DFT results

SrAuSbTe3 (#11); r2SCAN+rVV10; volume: 31.1 Å³ per atom
Zr4Mo3 (#191); DFT-r2SCAN; volume: 19.6 Å³ per atom
Cs3LaBi2Se6 (#12); r2SCAN+rVV10; volume: 34.3 Å³ per atom
BaMnGa3 (#221); DFT-r2SCAN; volume: 22.4 Å³ per atom
Fr4Rb3F8 (#12); DFT-r2SCAN; volume: 28.1 Å³ per atom
Sr2Pd4Zn5 (#69); DFT-r2SCAN; volume: 19.5 Å³ per atom
Cs2CaInSb2 (#72); r2SCAN+rVV10; volume: 40.2 Å³ per atom
La2Cu3Ag (#69); DFT-r2SCAN; volume: 21.8 Å³ per atom
Ba2MnInSe5 (#36); r2SCAN+rVV10; volume: 28.3 Å³ per atom
LiBiIn2Cl6 (P21/c); r2SCAN+rVV10; volume: 26.8 Å³ per atom
Rb5PuO6 (#12); r2SCAN+U; volume: 20.3 Å³ per atom
La5Cu2Bi (#140); DFT-r2SCAN; volume: 30.1 Å³ per atom
ordered Rb0.5Na1.5TlI3 (#12); r2SCAN+rVV10; volume: 38.2 Å³ per atom
LaRh5Sn2 (#71); DFT-r2SCAN; volume: 18.8 Å³ per atom
Li3La3PbSn2 (#189); DFT-r2SCAN; volume: 27.8 Å³ per atom
Ba2BiHfO6 (I4/m); DFT-r2SCAN; volume: 15.6 Å³ per atom
Pu2BrCl4 (R-3m); r2SCAN+U; volume: 29.7 Å³ per atom
Ti2MnCu (#123); DFT-r2SCAN; volume: 14.4 Å³ per atom
Zr9Nb4O3 (P63/mmc); DFT-r2SCAN; volume: 17.9 Å³ per atom
Mg2Al2Se5 (#164); r2SCAN+rVV10; volume: 23.1 Å³ per atom
CaSc2Te4 (#74); r2SCAN+rVV10; volume: 30.9 Å³ per atom
MgAg4Zn3 (Pmm2); DFT-r2SCAN; volume: 16.2 Å³ per atom
PuTeBr (#63); r2SCAN+rVV10; volume: 36.6 Å³ per atom
Ca2Pt4AlSi3 (#115); DFT-r2SCAN; volume: 17.6 Å³ per atom
Cs3La3PuO8 (R-3m); DFT-r2SCAN; volume: 22.0 Å³ per atom
ThMn12-type YFe12; DFT-r2SCAN; volume: 13.2 Å³ per atom
SnP2H8Br6 (#225); r2SCAN+rVV10; volume: 19.4 Å³ per atom
Cs2UBr6Cl (R-3); r2SCAN+U; volume: 40.4 Å³ per atom
Ta5Ge3B (#193); DFT-r2SCAN; volume: 15.1 Å³ per atom
RbK2NpO5 (#71); DFT-r2SCAN; volume: 18.6 Å³ per atom
Mg2FeCoGe2 (#72); DFT-r2SCAN; volume: 16.0 Å³ per atom
Ti2FeCo3 (#166); DFT-r2SCAN; volume: 12.7 Å³ per atom